Calculated properties

Compound; Method; Remark; Thermodynamic threshold energy at 0 K [eV]
the gas-phase dissociative electron attachment e⁻ + Hf(vinyl)4 → Hf(vinyl)3⁻ + C2H3; PBE0-D3(BJ)//ωB97X-D3(BJ); not checked against measurements; 3.26
gas-phase ion-pair formation e⁻ + W(tBu)F5 → W(tBu)F4⁺ + F⁻ + e⁻; B2GP-PLYP-D3(BJ)//ωB97X-D3(BJ); not checked against measurements; 8.68
gas-phase dissociative electron attachment e⁻ + AlMe2(SiH3) → AlMe(SiH3) + CH3⁻; r²SCAN-D4//ωB97X-D3(BJ); not checked against measurements; 3.30
gas-phase dissociative ionization e⁻ + Mo(NtBu)2(NMe2)2 → Mo(NtBu)2(NMe2) + NMe2⁺ + 2 e⁻; r²SCAN-D4//ωB97X-D3(BJ); "not checked against measurements; a ground state's spin is unsure; the ion is taken intact, though it has a lower isomer"; 11.67
electron-impact fragmentation of InCl(OH) gas into the cation In(OH)⁺ and the atomic anion Cl⁻; B2GP-PLYP-D3(BJ)//ωB97X-D3(BJ); not checked against measurements; 7.55
gas-phase dissociative ionization e⁻ + GaCl2(NEt2) → GaCl2 + NEt2⁺ (rearranged) + 2 e⁻; B2GP-PLYP-D3(BJ)//ωB97X-D3(BJ); not checked against measurements; 8.31
gas-phase dissociative electron attachment e⁻ + GaMe2(nBu) → GaMe(nBu)⁻ + CH3; ωB97M-V//ωB97X-D3(BJ); not checked against measurements; 2.19
dissociative ionization of gaseous GeH(OH) into Ge(OH) + H⁺ + 2 e⁻ by electron impact; ωB97M-V//ωB97X-D3(BJ); not checked against measurements; 16.30